DFT results

We ran rev-vdW-DF2//r2SCAN+rVV10 on a neutral O atom on As's site in bare GaAs(111)B-(2×2) (surface cell area 1.66 nm²) (remark: r2SCAN+rVV10 missed its lab check; includes a rearrangement of the surface) and found that its segregation energy E(threefold top-layer site) − E(atomic layer 5) is -0.71 eV and its segregation energy E_seg in the third atomic layer relative to the fifth (negative if favourable) is -0.41 eV.